Calculated properties

ωB97X-D3(BJ) gives gaseous MgCl(NH2) (name: amidochloromagnesium) a distance between Mg and Cl of 2.183 Å, a distance between Mg and N of 1.878 Å and a Cl-Mg-N bond angle of 180 deg.